First-principles data

AsGaO₃ [P4mm]; vdW-DF; harmonic average of the effective mass of holes over crystal directions: 1.043 mₑ
Zn₃Mg₂S₅ [Imm2], ε_[010] = -1%, uniaxial; hybrid DFT (HSE06); unit-cell parameter a: 3.893 Å; b-axis lattice constant: 19.36 Å; lattice parameter c: 5.547 Å; crystallographic density D_x: 3.218 g/cm3; average nearest-neighbour interatomic distance: 2.363 Å; smallest first-neighbour distance of sulfur: 2.347 Å
KCaHgSb [P-43m], on the lattice of KBaHgSb; DFT (PBEsol); bulk elastic modulus: 13 GPa
Zr₂HfS₅Te [P1], (001) in-plane biaxial strain of +1%; LC-ωPBE; computed E_g (direct): 6.566 eV
L12 Pt3In [Pm-3m], +1.6% uniaxial strain along [110], other dimensions held; PET-OMAD-S (machine-learned potential); strain-induced change in total energy: 3.587 meV/atom; uniaxial tensile stress (negative in compression): 4.402 GPa
TiPbGeO₅ [C2/c], 8 GPa; DFT (r2SCAN); relative volume change: -5.647 %
KCaTa2O6 [Fm-3m]; MACE-MPA-0 (machine-learned potential); volume per atom: 13.0 Å³/atom
AlW8 [I4/mmm]; EAM (force field); volume per atom: 16.1 Å³/atom
H4Pb2CuO4Br2 [P4mm]; SCAN; largest on-site spin moment: 0.688 μB
Gd3Ag3Si2Ge [P-62m]; DFT (PBEsol); volume per atom: 19.9 Å³/atom
V₂HfC₂ [Immm], at the lattice parameters of TiV₂C₂; PBEsol+DMFT; largest local d moment surviving at long times in the paramagnet: 0.099 μB; instantaneous d-shell moment (maximum over sites): 1.734 μB; quasiparticle mass enhancement factor m*/m_b: 1.152
MnAu2Ag6 [P-1], +1% uniaxial strain along [100]; DFT (r2SCAN); average DOS within approximately ±0.2 eV of the Fermi level: 0.300 states/eV per atom; DOS spin polarization near E_F: -13.57 %; largest on-site spin moment: 4.137 μB
A7 P [R-3m], -2% biaxial strain in the (0001) plane; r2SCAN+rVV10; average DOS within approximately ±0.2 eV of the Fermi level: 0.166 states/eV per atom; average v_F: 7.080 10⁵ m/s; strain-induced change in total energy: 9.256 meV/atom; mean in-plane stress σ_∥ (positive = tensile): -4.515 GPa
TaYO₄ [P4̄m2], 2.5 GPa; GLLB-SC; computed band gap: 4.67 eV; vs experimental value: TaYO4 (phase not stated): optical gap 5.1 eV (undoped, absorption and luminescence spectra)
V₂ZnMg₃O₈ [R3̄m], ε_[0001] = -2.4%, uniaxial; DFT (r2SCAN); unit-cell parameter a: 5.959 Å; lattice parameter c: 14.00 Å; crystallographic density D_x: 4.258 g/cm3; average nearest-neighbour interatomic distance: 1.884 Å; smallest first-neighbour distance of zinc: 2.087 Å; longest Zn–neighbour distance in the first coordination sphere: 2.087 Å
tetragonal InTlTe₂ [I4/mcm]; HSE06@PBE; computed E_g (direct): 1.099 eV
AlYCl₆ [C2], (001) in-plane biaxial strain of +2%; r2SCAN+D3(BJ); strain-induced change in total energy: 3.421 meV/atom; mean in-plane stress σ_∥ (positive = tensile): 1.228 GPa
NiK₂Cl₅ [I4mm], at the lattice parameters of Rb₂NiCl₅; DFT (r2SCAN); shear modulus (VRH average): 3.91 GPa; Young's modulus (Voigt–Reuss–Hill average): 10.32 GPa; elastic constant C11: 17.91 GPa; elastic constant C12: 5.95 GPa; elastic constant C13: 6.14 GPa; elastic constant C33: 14.15 GPa
TaWSe₄ [Cmm2]; r2SCAN+rVV10; computed band gap: 0.00 eV
MoCs₄S₄ [P4̄3m]; AM05; largest on-site spin moment: 1.383 μB
PbGaPt₂Mg₄ [P6̄m2], at the lattice parameters of Mg₄Pt₂GaGe; DFT (r2SCAN); average DOS within approximately ±0.2 eV of the Fermi level: 0.147 states/eV per atom
SnCuAu₂ [P4/mmm]; PET-OMat-S (machine-learned potential); enthalpy of formation: -0.01 eV per atom
CdRhIrTi [F4̄3m]; PBEsol+DMFT; computed band gap: 0.00 eV
wurtzite-derived Mg₂PN₃, ε_[010] = -1.2%, uniaxial; hybrid DFT (HSE06); computed E_g (direct): 5.858 eV; strain-induced change in total energy: 1.110 meV/atom; uniaxial tensile stress (negative in compression): -2.676 GPa
MgHg4Se2Te3 [I-4m2]; SevenNet-l3i5 (machine-learned potential); enthalpy of formation: -0.32 eV per atom
Sn₂V [I4/mcm]; BEEF-vdW; average DOS within approximately ±0.2 eV of the Fermi level: 0.796 states/eV per atom; relative energy vs. the P6422 polymorph: -190.1 meV/atom
SrAsH [R3m], -0.75% biaxial strain in the (0001) plane; vdW-DF-cx; electron band mass: 0.33 mₑ
Ga₈Te₅Se₃ [Pm], Pm site ordering, fraction of unlike pairs = 47%; rev-vdW-DF2; enthalpy of formation: -0.40 eV per atom
CH₄N₂S [P2₁2₁2]; TASK (remark: doubtful); harmonic average of the effective mass of holes over crystal directions: 2.091 mₑ
GeH4 [I-43m]; HSE06+D3; computed E_g (direct): 7.598 eV; median ħω of optical transitions: 9.676 eV
C₈H₁₂O₄ [P1̄]; DD-r2SCANH; computed E_g (direct): 7.531 eV
PdZn₃Au₁₀W₂ [Amm2], (001) in-plane biaxial strain of -1%; DFT (r2SCAN); longest Au–neighbour distance in the first coordination sphere: 3.050 Å; ε_zz (z normal to the (001) plane): 1.462 %